Relaxed structures from a DFT study of Pt on Zn's site in Zn2SnO4 (P4122)

They can include metastable forms and reference structures, such as a clean host or a free molecule. Learned potentials proposed many of the starting structures, and made any amorphous part.

A periodic cell (O64PtSn16Zn31, charge +2), relaxed in r2SCAN with forces of up to 0.17 eV/Å left:
112
Lattice="6.133 6.133 -8.6148 6.133 -6.133 -8.6148 -6.133 6.133 -8.6148" pbc="T T T"
O 6.056 4.591 -23.645
Zn 4.701 6.115 -23.641
O 4.553 3.212 -21.626
O 4.566 6.086 -21.586
O 7.709 3.203 -21.452
Zn 6.133 4.756 -21.533
Zn 4.571 7.684 -20.426
O 2.938 4.551 -19.464
Sn 7.561 3.071 -19.387
O 6.196 4.571 -19.441
O 2.92 1.572 -19.298
O 6.192 1.564 -19.309
O 9.062 1.576 -19.281
O 2.917 7.712 -19.294
Zn 4.594 4.601 -18.303
O 1.499 0.136 -17.27
O 1.51 2.874 -17.307
O 7.727 2.941 -17.31
O 1.563 6.189 -17.289
O 1.578 9.077 -17.312
O 4.56 0.029 -17.182
O 10.762 0.132 -17.192
Sn 3.129 1.429 -17.244
Zn 6.132 1.356 -17.23
Sn 9.137 1.429 -17.219
O 4.538 2.941 -17.153
O 4.56 6.195 -17.171
Sn 3.064 7.571 -17.225
Zn 1.547 4.641 -16.104
Zn 1.548 10.675 -16.115
O -0.062 1.555 -15.194
O 3.201 1.575 -15.181
O 6.073 1.564 -15.152
O 9.344 1.572 -15.164
O 3.204 7.71 -15.157
Zn 4.76 -0.008 -15.064
Sn 4.703 3.071 -15.076
Zn -1.382 6.147 -15.076
Zn 4.752 6.14 -15.078
O -0.056 7.701 -15.137
Sn -1.43 9.199 -15.081
O 3.201 -1.573 -14.996
O 6.071 -1.569 -15.016
O 9.345 -1.56 -15.004
Sn -1.482 3.084 -15.023
O -0.082 4.544 -15.025
O 3.195 4.547 -14.996
O 6.067 4.571 -15.021
Zn 1.617 1.554 -13.97
Zn 7.664 1.561 -13.982
Zn 1.56 7.691 -14.005
O 4.559 -2.932 -13.001
O 4.562 -0.061 -12.974
O -1.585 3.196 -12.988
O 4.554 3.202 -13.011
O -1.57 6.071 -12.982
O 4.569 6.07 -12.969
O 7.716 -2.937 -12.859
Sn 3.064 -1.439 -12.924
Zn 6.13 -1.366 -12.929
Sn 9.204 -1.427 -12.929
O 1.563 -0.062 -12.878
O 7.701 -0.062 -12.866
Sn 3.067 4.694 -12.923
Zn 0.001 4.767 -12.917
Zn 6.13 4.754 -12.928
O 1.569 6.072 -12.874
O 1.571 3.201 -12.847
O 7.71 3.211 -12.837
Zn -1.532 7.694 -11.866
Zn 4.514 7.686 -11.877
Zn 4.571 1.557 -11.842
O 2.936 -1.585 -10.851
O 2.929 4.56 -10.851
Sn 7.612 -3.05 -10.825
O 6.212 -1.59 -10.822
Zn 1.378 0.006 -10.769
Zn 7.512 0.013 -10.772
Sn 1.431 3.062 -10.769
Sn 7.561 3.065 -10.767
O -3.214 4.573 -10.844
O 0.06 4.564 -10.832
O 6.209 4.59 -10.817
Zn 1.37 6.125 -10.783
O 6.193 -4.58 -10.654
O 0.059 1.563 -10.712
O 2.927 1.577 -10.69
O 6.188 1.567 -10.71
Zn 4.585 -1.493 -9.741
Zn -1.549 4.537 -9.7
Zn 4.583 4.54 -9.733
O 1.57 0.063 -8.676
O 1.577 2.922 -8.703
O 1.572 6.163 -8.665
Pt 6.129 -4.638 -8.617
O 4.567 0.056 -8.558
Zn -0.001 1.371 -8.616
Sn 3.066 1.437 -8.623
Zn 6.132 1.381 -8.616
O 4.622 -3.259 -8.54
O -1.579 2.921 -8.53
O 4.553 2.943 -8.536
Zn 1.534 -1.532 -7.546
Zn 1.546 4.538 -7.534
O 3.214 1.58 -6.554
O -0.061 1.564 -6.52
Sn -1.433 3.062 -6.463
O 3.19 -1.582 -6.384
Zn 1.561 1.551 -5.421
Sn 3.059 -1.428 -4.304
O 1.564 -0.048 -4.262
Zn 1.43 -0.019 -2.207

A periodic cell (O64PtSn16Zn31, charge +4), relaxed in r2SCAN with forces of up to 0.24 eV/Å left:
112
Lattice="6.133 6.133 -8.6148 6.133 -6.133 -8.6148 -6.133 6.133 -8.6148" pbc="T T T"
O 6.018 4.677 -23.714
Zn 4.779 6.209 -23.502
O 4.557 3.24 -21.629
O 7.678 3.23 -21.466
Sn 3.086 4.729 -21.548
Zn 6.137 4.768 -21.528
O 4.58 6.111 -21.542
Sn 7.491 3.118 -19.398
O 3.012 4.621 -19.444
O 6.175 4.625 -19.443
O 2.822 1.55 -19.253
O 6.142 1.591 -19.296
O 8.949 1.624 -19.308
Sn 1.626 3.187 -19.337
O 2.944 7.676 -19.28
Zn 4.646 4.636 -18.241
O 1.506 0.138 -17.261
O 7.773 0.059 -17.282
Sn 9.104 1.541 -17.259
O 7.695 2.998 -17.309
O 1.563 6.18 -17.298
O 1.583 9.06 -17.323
O 4.586 0.013 -17.175
Zn 6.134 1.349 -17.231
Sn 3.157 1.399 -17.185
Pt 0.038 1.518 -17.188
O 1.538 2.886 -17.22
Zn -0.001 7.503 -17.225
Sn 3.068 7.561 -17.203
O 4.53 2.937 -17.146
O 4.577 6.212 -17.125
Zn 1.555 10.626 -16.111
Zn 1.557 4.699 -16.048
O 9.473 1.503 -15.237
O 6.116 1.564 -15.164
O 0.037 1.652 -15.173
O 3.255 1.551 -15.144
Sn 4.736 3.068 -15.065
Zn 4.773 6.146 -15.069
Zn -1.392 6.191 -15.056
O -0.067 7.75 -15.139
O 3.199 7.722 -15.137
Sn -1.441 9.243 -15.095
O 3.203 -1.565 -14.999
O 6.092 -1.575 -14.998
O 9.366 -1.502 -15.007
Zn 4.807 -0.009 -15.031
Sn -1.449 3.137 -15.018
O 3.209 4.528 -15.003
O -0.08 4.607 -15.007
O 6.082 4.575 -14.992
Zn 7.687 1.533 -13.983
Zn 1.536 7.703 -14.01
Zn 1.689 1.575 -13.924
O 4.539 -2.932 -13.002
O -1.574 3.201 -12.991
O 4.554 3.19 -13.003
Sn 3.045 4.675 -12.951
O 4.551 6.044 -12.989
O -1.587 6.084 -12.974
Sn 3.055 -1.422 -12.93
Zn 6.14 -1.431 -12.915
O 4.594 -0.097 -12.95
O 1.559 -0.049 -12.877
O 7.758 3.174 -12.858
Zn 6.138 4.744 -12.924
Zn -0.004 4.788 -12.894
O 1.577 6.091 -12.87
O 7.737 -2.948 -12.768
O 7.695 -0.08 -12.847
O 1.555 3.211 -12.84
Zn 4.185 7.676 -12.08
Zn 4.572 1.532 -11.855
Zn -1.531 7.707 -11.895
Zn -1.534 1.585 -11.777
O 2.918 -1.58 -10.857
O 6.263 4.506 -10.859
O 2.933 4.558 -10.878
O 6.213 -1.7 -10.771
Zn 1.391 0.034 -10.767
Zn 7.51 0.023 -10.77
Sn 7.612 3.001 -10.791
Sn 1.434 3.076 -10.757
O -3.182 4.537 -10.839
O 0.074 4.587 -10.823
Zn 1.349 6.15 -10.787
O 6.188 1.543 -10.712
O 0.073 1.583 -10.69
O 2.941 1.597 -10.681
Zn 4.601 4.219 -9.958
Zn 4.547 -1.459 -9.746
Zn -1.52 4.52 -9.689
O 4.778 6.379 -9.303
O 1.556 0.077 -8.672
O 1.592 2.948 -8.692
Zn 0.005 1.406 -8.598
Sn 3.051 1.434 -8.606
O 4.641 -3.251 -8.537
O 4.558 0.057 -8.543
O -1.576 2.917 -8.526
O 4.557 2.918 -8.541
Zn 1.527 -1.49 -7.527
Zn 1.558 4.558 -7.527
O -0.053 1.579 -6.489
O 3.209 1.61 -6.536
Sn -1.431 3.073 -6.473
O 3.183 -1.588 -6.38
Zn 1.559 1.548 -5.385
Sn 3.059 -1.428 -4.302
O 1.556 -0.038 -4.181
Zn 1.499 -0.126 -2.134
O -0.616 0.936 -1.78

A periodic cell (O64PtSn16Zn31), relaxed in r2SCAN with forces of up to 0.24 eV/Å left:
112
Lattice="6.133 6.133 -8.6148 6.133 -6.133 -8.6148 -6.133 6.133 -8.6148" pbc="T T T"
Zn 4.719 6.068 -23.759
O 4.563 6.074 -21.655
O 4.559 3.191 -21.623
Zn 6.117 4.738 -21.542
O 7.711 3.197 -21.448
Zn 4.561 7.66 -20.477
O 2.971 4.628 -19.519
O 6.187 1.561 -19.351
Sn 7.568 3.052 -19.377
O 6.187 4.552 -19.439
O 9.057 1.546 -19.299
O 2.925 1.571 -19.303
O 2.93 7.735 -19.302
Zn 4.558 4.569 -18.287
O 2.042 3.28 -17.38
O 1.544 0.146 -17.269
O 7.752 2.915 -17.318
O 1.555 6.255 -17.278
O 1.587 9.103 -17.322
O 4.507 0.066 -17.17
Sn 9.147 1.335 -17.234
Zn 6.102 1.39 -17.225
Sn 3.09 1.524 -17.226
O 4.55 6.203 -17.171
Sn 3.069 7.602 -17.228
O 4.698 2.918 -17.124
Zn 7.675 4.553 -16.163
Zn 1.575 4.665 -16.107
O -0.072 1.539 -15.168
O 3.207 1.608 -15.155
O 9.319 1.573 -15.168
O 3.199 7.724 -15.157
Zn 4.751 0.002 -15.078
O 6.065 1.559 -15.094
Sn -1.478 3.052 -15.066
Sn 4.72 3.079 -15.055
Zn -1.385 6.115 -15.081
Zn 4.751 6.147 -15.068
O -0.069 7.677 -15.123
Sn -1.456 9.169 -15.076
O 3.193 -1.572 -14.995
O 6.065 -1.565 -15.019
O -0.075 4.535 -15.035
O 3.237 4.586 -14.966
O 6.085 4.584 -15.003
O -0.073 10.67 -15.032
Zn 1.576 1.553 -14
Zn 7.683 1.554 -13.989
Zn 1.549 7.692 -13.998
O 4.552 -2.927 -13.003
O 4.557 -0.071 -12.97
O -1.59 3.187 -13.014
O 4.559 3.208 -12.988
O -1.57 6.056 -12.981
O 4.565 6.081 -12.952
Sn 3.054 -1.442 -12.926
Zn 6.135 -1.384 -12.917
Sn 9.195 -1.44 -12.941
O 1.552 -0.068 -12.886
O 7.694 -0.06 -12.869
O 1.563 3.192 -12.854
Zn -0.006 4.738 -12.933
Sn 3.065 4.697 -12.914
Zn 6.13 4.773 -12.914
O 1.555 6.061 -12.88
O 7.696 -2.934 -12.793
O 7.709 3.212 -12.836
Zn -1.56 7.683 -11.858
Zn 4.569 1.548 -11.845
Zn 4.551 7.699 -11.844
O 2.929 -1.587 -10.855
O 2.894 4.524 -10.869
O -3.214 4.575 -10.855
O 6.207 -1.555 -10.803
Zn 1.358 -0.018 -10.775
Zn 7.532 0.026 -10.773
Sn 1.415 3.038 -10.782
Sn 7.56 3.079 -10.769
O 0.034 4.537 -10.842
O 6.191 4.586 -10.814
Zn 1.332 6.11 -10.777
O 6.211 -4.553 -10.701
Sn 7.621 -3.012 -10.72
O 0.04 1.542 -10.726
O 2.914 1.55 -10.692
O 6.191 1.575 -10.72
Zn 4.574 -1.556 -9.717
Zn 4.557 4.494 -9.721
Zn -1.565 4.591 -9.69
O 1.547 0.038 -8.675
O 1.568 2.901 -8.714
O 1.425 6.184 -8.687
Pt 6.132 -4.618 -8.629
O 4.56 -3.267 -8.552
O 4.55 0.022 -8.561
Zn -0.008 1.369 -8.614
Sn 3.05 1.404 -8.618
Zn 6.113 1.378 -8.62
O -1.57 2.941 -8.531
O 4.563 2.852 -8.532
O 4.156 5.846 -8.441
Zn 1.552 4.566 -7.571
Zn -4.59 4.592 -7.535
O 3.194 1.534 -6.547
O -0.063 1.57 -6.51
Sn -1.437 3.071 -6.461
O 3.192 -1.591 -6.387
O 3.133 4.452 -6.35
Zn 1.554 1.582 -5.376
Sn 3.061 -1.437 -4.312
O 1.569 -0.051 -4.254
Zn 1.419 0.007 -2.17

A periodic cell (O64PtSn16Zn31, charge +1, atomic moments summing to 0.9 μB), relaxed in r2SCAN with forces of up to 0.33 eV/Å left:
112
Lattice="6.133 6.133 -8.6148 6.133 -6.133 -8.6148 -6.133 6.133 -8.6148" pbc="T T T"
Zn 4.695 6.087 -23.695
O 4.551 3.201 -21.626
O 4.559 6.078 -21.613
O 7.706 3.201 -21.451
Zn 6.123 4.747 -21.539
Zn 4.567 7.677 -20.452
O 2.955 4.581 -19.487
Sn 7.561 3.06 -19.385
O 6.191 4.561 -19.443
O 2.929 1.569 -19.305
O 6.187 1.56 -19.327
O 9.054 1.562 -19.288
O 2.922 7.72 -19.301
Zn 4.584 4.59 -18.3
O 1.536 0.128 -17.264
O 7.724 2.924 -17.313
O 1.73 3.045 -17.341
O 1.561 6.217 -17.287
O 1.577 9.084 -17.317
O 4.54 0.045 -17.178
O 10.565 -0.043 -17.151
Zn 6.116 1.372 -17.229
Sn 9.133 1.389 -17.22
Sn 3.112 1.474 -17.237
O 4.553 6.198 -17.172
Sn 3.064 7.585 -17.231
O 4.606 2.932 -17.141
Zn 7.67 4.572 -16.155
Zn 1.568 4.637 -16.127
Zn 1.543 10.694 -16.132
O -0.075 1.537 -15.156
O 3.204 1.588 -15.168
O 9.321 1.569 -15.159
O 3.199 7.714 -15.16
Zn 4.75 -0.005 -15.071
O 6.065 1.562 -15.127
Sn 4.704 3.073 -15.064
Zn -1.381 6.122 -15.082
Zn 4.747 6.14 -15.072
O -0.065 7.686 -15.131
Sn -1.446 9.181 -15.076
O 3.194 -1.576 -14.995
O 6.063 -1.568 -15.016
Sn -1.48 3.062 -15.047
O -0.075 4.533 -15.034
O 3.212 4.568 -14.984
O 6.071 4.575 -15.011
O -0.08 10.695 -15.03
Zn 1.595 1.555 -13.984
Zn 7.664 1.559 -13.981
Zn 1.554 7.692 -14.002
O 4.552 -2.93 -13.001
O 4.556 -0.064 -12.972
O -1.59 3.195 -13.003
O 4.553 3.205 -12.999
O -1.572 6.06 -12.984
O 4.562 6.079 -12.958
Sn 3.059 -1.441 -12.925
Zn 6.128 -1.374 -12.923
Sn 9.196 -1.438 -12.935
O 1.556 -0.066 -12.88
O 7.697 -0.063 -12.867
Sn 3.065 4.696 -12.919
Zn -0.001 4.752 -12.927
Zn 6.127 4.767 -12.919
O 1.561 6.068 -12.877
O 7.706 -2.935 -12.836
O 1.568 3.199 -12.849
O 7.703 3.212 -12.834
Zn -1.544 7.685 -11.865
Zn 4.535 7.696 -11.853
Zn 4.568 1.552 -11.843
O 2.927 -1.59 -10.854
O 2.911 4.542 -10.857
Sn 7.62 -3.032 -10.785
O 6.205 -1.576 -10.818
Zn 1.366 -0.008 -10.772
Zn 7.518 0.016 -10.773
Sn 1.422 3.051 -10.776
Sn 7.559 3.07 -10.767
O -3.215 4.572 -10.846
O 0.047 4.552 -10.837
O 6.198 4.585 -10.813
Zn 1.351 6.118 -10.781
O 6.207 -4.565 -10.678
O 0.05 1.553 -10.718
O 2.917 1.561 -10.69
O 6.186 1.569 -10.714
Zn 4.575 -1.536 -9.729
Zn 4.563 4.516 -9.717
Zn -1.555 4.559 -9.697
O 1.556 0.044 -8.673
O 1.572 2.908 -8.709
O 1.505 6.166 -8.672
Pt 6.124 -4.638 -8.605
O 4.556 0.034 -8.563
Zn -0.005 1.368 -8.614
Sn 3.055 1.413 -8.62
Zn 6.122 1.372 -8.617
O 4.574 -3.265 -8.542
O -1.576 2.928 -8.529
O 4.552 2.894 -8.532
Zn 1.533 4.541 -7.549
O 3.203 1.556 -6.551
O -0.066 1.565 -6.515
Sn -1.44 3.065 -6.459
O 3.19 -1.591 -6.381
O 3.177 4.527 -6.381
Zn 1.557 1.561 -5.402
Sn 3.053 -1.434 -4.304
O 1.564 -0.049 -4.257
Zn 1.422 -0.009 -2.183

A periodic cell (O64PtSn16Zn31, charge +2), relaxed in r2SCAN with forces of up to 0.39 eV/Å left:
112
Lattice="6.133 6.133 -8.6148 6.133 -6.133 -8.6148 -6.133 6.133 -8.6148" pbc="T T T"
Zn 4.865 6.194 -23.672
O 6.124 4.621 -23.641
O 4.603 3.264 -21.631
Zn 6.185 4.852 -21.557
O 4.617 6.122 -21.594
O 7.709 3.321 -21.477
Sn 3.113 4.737 -21.544
O 2.941 4.558 -19.482
O 6.234 4.648 -19.463
O 2.935 1.58 -19.41
O 6.223 1.64 -19.357
Sn 7.605 3.133 -19.397
O 9.084 1.617 -19.303
O 2.914 7.699 -19.294
Zn 4.586 4.584 -18.347
Sn 3.099 1.379 -17.391
O 1.588 2.876 -17.389
O 4.633 0.06 -17.272
O 7.767 0.103 -17.266
Zn 0.059 1.414 -17.255
Zn 6.179 1.39 -17.279
O 7.745 2.956 -17.319
O 1.542 6.183 -17.292
O 1.562 9.056 -17.327
O 10.778 0.111 -17.155
Sn 9.262 1.48 -17.223
O 4.542 2.923 -17.174
Sn 3.043 7.551 -17.223
O 4.516 6.124 -17.097
Zn 1.381 4.538 -16.288
Zn 7.7 4.565 -16.134
O 3.306 1.287 -15.34
Zn 4.858 -0.081 -15.174
O 6.131 1.547 -15.153
O 9.455 1.579 -15.142
Sn 4.696 2.95 -15.141
Zn -1.394 6.177 -15.065
Zn 4.809 6.18 -15.07
O 3.216 7.65 -15.144
O -0.048 7.737 -15.13
Sn -1.399 9.253 -15.079
O 9.392 -1.524 -14.993
O 0.207 1.693 -15.01
Sn -1.373 3.093 -15.02
O 5.941 4.508 -14.959
O -0.089 4.643 -14.997
O 2.708 3.895 -14.873
Zn 7.76 1.558 -14.004
Pt 2.047 2.053 -13.997
Zn 1.554 7.76 -14.008
O 3.894 2.714 -13.134
O 4.502 5.939 -13.052
O 4.534 -2.941 -13.027
Sn 3.086 -1.371 -12.984
O 4.635 -0.086 -13.009
O 1.687 0.209 -12.994
O -1.608 3.226 -12.968
O -1.608 6.105 -12.969
O 7.732 -2.884 -12.875
Zn 6.171 -1.388 -12.946
O 7.733 -0.043 -12.881
O 7.649 3.217 -12.861
Sn 2.942 4.698 -12.864
Zn 6.181 4.815 -12.942
O 1.545 6.136 -12.854
Zn -0.082 4.86 -12.829
O 1.284 3.309 -12.66
Zn 4.552 7.699 -11.886
Zn -1.522 7.752 -11.894
Zn -1.545 1.581 -11.819
Zn 4.526 1.385 -11.72
O 2.936 -1.488 -10.897
O -3.252 4.548 -10.865
O 6.119 4.523 -10.914
O 6.18 -4.579 -10.795
Sn 7.565 -3.073 -10.832
O 6.193 -1.571 -10.833
Zn 7.518 -0.012 -10.786
Zn 1.405 0.062 -10.752
Sn 7.541 3.048 -10.783
O 2.918 4.55 -10.826
O 6.173 1.545 -10.719
O 0.048 4.643 -10.729
Zn 1.378 6.189 -10.727
O 0.028 1.573 -10.626
O 2.866 1.594 -10.617
Sn 1.366 3.107 -10.61
Zn 4.582 -1.541 -9.691
Zn -1.615 4.528 -9.689
Zn 4.585 4.598 -9.656
O -4.562 6.172 -8.761
O 1.55 0.061 -8.6
O 4.553 0.073 -8.562
Zn -0.026 1.33 -8.576
Sn 3.053 1.445 -8.556
Zn 6.117 1.391 -8.61
O 1.573 2.943 -8.595
O 4.639 -3.191 -8.491
O -1.592 2.886 -8.523
O 4.553 2.949 -8.525
Zn -4.549 4.598 -7.572
Zn 1.617 4.625 -7.502
O -0.044 1.556 -6.481
O 3.241 1.603 -6.509
Sn -1.43 3.049 -6.463
O 3.187 -1.595 -6.367
O -2.907 4.528 -6.421
O -0.028 4.529 -6.426
Zn 1.6 1.606 -5.38
Sn 3.047 -1.431 -4.314
O 1.557 -0.043 -4.289
Zn 1.323 -0.018 -2.193

A periodic cell (O64PtSn16Zn31, charge +4), relaxed in r2SCAN with forces of up to 0.19 eV/Å left:
112
Lattice="6.133 6.133 -8.6148 6.133 -6.133 -8.6148 -6.133 6.133 -8.6148" pbc="T T T"
Zn 4.647 6.098 -23.722
O 6.089 4.636 -23.595
O 4.568 3.224 -21.62
O 4.63 6.096 -21.628
O 7.711 3.255 -21.452
Sn 3.088 4.728 -21.53
Zn 6.093 4.663 -21.504
O 2.944 4.574 -19.467
Sn 7.565 3.068 -19.376
O 6.213 4.597 -19.447
O 2.931 1.581 -19.341
O 6.191 1.572 -19.32
O 9.06 1.582 -19.316
O 2.932 7.725 -19.302
Zn 4.57 4.589 -18.3
O 1.546 0.081 -17.258
O 7.706 0.053 -17.3
Sn 3.067 1.419 -17.31
O 1.574 2.904 -17.311
O 7.711 2.928 -17.311
O 1.561 6.202 -17.298
O 1.581 9.068 -17.314
O 4.556 0.05 -17.156
O 10.721 0.083 -17.173
Zn 6.137 1.363 -17.23
Sn 9.192 1.435 -17.249
O 4.566 6.187 -17.164
Zn 0.007 7.537 -17.233
Sn 3.069 7.573 -17.233
O 4.52 2.898 -17.11
Zn 1.534 4.593 -16.182
Zn 7.662 4.595 -16.171
Zn 1.563 10.696 -16.152
O 9.371 1.585 -15.165
O -0.008 1.676 -15.189
O 3.216 7.705 -15.158
Zn 4.77 -0.04 -15.081
O 3.185 1.429 -15.076
O 6.046 1.55 -15.127
Sn 4.735 3.096 -15.072
Zn -1.382 6.188 -15.069
Zn 4.768 6.158 -15.086
O -0.044 7.73 -15.13
Sn -1.414 9.227 -15.079
O 3.214 -1.578 -14.965
O 6.076 -1.553 -15.016
O 9.348 -1.557 -14.992
O 3.167 4.487 -14.993
O -0.085 4.581 -15.032
O 6.074 4.59 -15.013
Pt 1.488 1.493 -14.035
Zn 7.686 1.582 -13.986
Zn 1.568 7.694 -14.018
O 4.612 -2.969 -13.015
O 4.587 -0.084 -12.969
O -1.591 3.219 -13.042
O 4.486 3.175 -13.024
O -1.553 6.072 -12.978
O 4.58 6.077 -12.999
O 7.722 -2.89 -12.851
Sn 3.166 -1.529 -12.896
Zn 6.187 -1.376 -12.929
O 7.727 -0.029 -12.867
O 1.424 3.15 -12.927
Sn 3.09 4.728 -12.943
Zn -0.041 4.763 -12.928
Zn 6.145 4.772 -12.922
O 1.549 6.038 -12.888
O 1.699 0.053 -12.811
O 7.697 3.23 -12.846
Zn -1.543 7.7 -11.861
Zn 4.586 7.674 -11.852
Zn 4.584 1.545 -11.831
Zn -1.568 1.576 -11.842
O 2.896 4.517 -10.905
O 0.055 4.556 -10.859
Sn 7.584 -3.047 -10.787
O 6.206 -1.552 -10.831
O 2.927 -1.547 -10.85
Zn 7.524 0.024 -10.77
Sn 7.562 3.073 -10.77
O -3.214 4.575 -10.847
O 6.181 4.576 -10.838
Zn 1.369 6.136 -10.784
O 6.205 -4.558 -10.732
Zn 1.416 -0.013 -10.679
O 0.075 1.547 -10.731
O 2.91 1.578 -10.686
O 6.19 1.571 -10.715
Sn 1.418 3.06 -10.703
Zn 4.609 -1.515 -9.69
Zn -1.573 4.556 -9.701
Zn 4.578 4.571 -9.707
Zn 6.112 -4.719 -8.723
O 1.572 0.082 -8.665
O 1.579 2.935 -8.671
O 4.573 0.081 -8.552
Zn -0.009 1.376 -8.61
Sn 3.08 1.461 -8.596
O 4.574 -3.204 -8.538
O -1.562 2.926 -8.541
O 4.566 2.953 -8.53
Zn 1.564 4.585 -7.529
Sn 4.585 -2.953 -6.496
O -0.033 1.572 -6.531
O 3.233 1.596 -6.533
Sn -1.414 3.052 -6.477
O 3.147 -1.506 -6.38
Zn 1.571 1.58 -5.388
Sn 3.046 -1.41 -4.297
O 1.565 -0.028 -4.248
Zn 1.371 -0.005 -2.166

A periodic cell (O64PtSn16Zn31), relaxed in r2SCAN with forces of up to 0.13 eV/Å left:
112
Lattice="6.133 6.133 -8.6148 6.133 -6.133 -8.6148 -6.133 6.133 -8.6148" pbc="T T T"
O 6.106 4.58 -23.646
Zn 4.909 6.196 -23.634
O 4.579 3.24 -21.637
Sn 3.083 4.736 -21.556
O 4.592 6.091 -21.585
Zn 6.159 4.742 -21.503
O 7.732 3.142 -21.416
O 2.926 4.568 -19.495
O 2.941 1.59 -19.4
O 6.202 4.533 -19.378
O 6.222 1.57 -19.306
Sn 7.602 3.065 -19.347
O 2.892 7.712 -19.326
O 9.094 1.55 -19.248
Zn 4.564 4.586 -18.334
Sn 3.118 1.383 -17.382
O 1.626 2.908 -17.362
O 4.626 0.041 -17.251
O 7.757 2.91 -17.267
O 1.545 6.178 -17.303
Sn 3.039 7.555 -17.252
O 1.546 9.061 -17.346
O 7.767 0.067 -17.23
Zn 0.074 1.421 -17.201
Zn 6.184 1.351 -17.221
Sn 9.269 1.437 -17.179
O 4.563 2.929 -17.202
O 4.55 6.192 -17.2
O 10.787 0.078 -17.133
Zn 1.562 4.532 -16.148
O 3.302 1.369 -15.372
Sn 4.672 3.055 -15.167
O 3.188 7.699 -15.181
Zn 4.769 -0.045 -15.106
O 6.073 1.579 -15.126
O 9.437 1.584 -15.113
Zn 4.729 6.135 -15.104
Zn -1.39 6.163 -15.082
O -0.068 7.725 -15.147
Sn -1.42 9.238 -15.1
O 9.357 -1.559 -14.996
O 0.13 1.668 -15.046
Sn -1.354 3.098 -15.023
O 6.054 4.527 -14.972
O -0.057 4.648 -15.018
O 3.263 4.665 -15.037
Pt 1.979 2.149 -14.093
Zn 7.715 1.567 -14.019
Zn 1.55 7.731 -14.028
O 3.856 2.828 -13.221
O 4.553 -2.968 -13.017
O 4.579 -0.119 -12.993
O -1.613 3.229 -12.972
Zn 6.18 4.863 -12.968
O 4.559 6.019 -12.954
O -1.606 6.116 -12.972
O 7.716 -2.899 -12.869
Sn 3.053 -1.463 -12.906
Zn 6.138 -1.395 -12.939
O 7.698 -0.047 -12.896
O 7.654 3.232 -12.871
Sn 2.979 4.762 -12.947
Zn -0.069 4.9 -12.829
O 1.548 6.16 -12.846
O 1.559 -0.179 -12.741
O 1.277 3.417 -12.717
Zn -1.499 7.742 -11.862
Zn 4.478 1.432 -11.821
Zn -1.547 1.568 -11.839
Zn 4.566 7.689 -11.832
O 6.126 4.542 -10.914
O -3.251 4.551 -10.866
O 2.927 4.55 -10.871
Sn 7.572 -3.057 -10.804
O 2.99 -1.645 -10.811
O 6.197 -1.568 -10.833
Zn 1.355 0.003 -10.775
Zn 7.49 0.003 -10.793
O 6.138 1.565 -10.763
Sn 7.523 3.055 -10.801
O 6.203 -4.563 -10.739
O 0.027 1.585 -10.664
O 2.873 1.601 -10.661
Sn 1.38 3.097 -10.692
O 0.054 4.637 -10.719
Zn 1.42 6.148 -10.712
Zn 4.602 -1.574 -9.665
Zn -1.601 4.537 -9.69
Zn 4.564 4.602 -9.685
O -4.554 6.172 -8.749
O 1.559 0.05 -8.646
O 4.558 0.071 -8.571
Zn -0.014 1.353 -8.609
Sn 3.054 1.435 -8.609
Zn 6.122 1.372 -8.624
O 1.568 2.93 -8.648
O 4.632 -3.211 -8.481
O -1.608 2.909 -8.536
O 4.541 2.944 -8.548
Zn -4.551 4.598 -7.551
Zn 1.574 -1.567 -7.526
Zn 1.573 4.578 -7.509
O -0.077 1.539 -6.509
O 3.215 1.598 -6.546
Sn -1.451 3.047 -6.469
O 3.216 -1.576 -6.371
O -2.933 4.515 -6.38
O -0.067 4.542 -6.424
Zn 1.567 1.601 -5.409
Sn 3.051 -1.425 -4.313
O 1.58 -0.019 -4.276
Zn 1.327 -0.013 -2.179
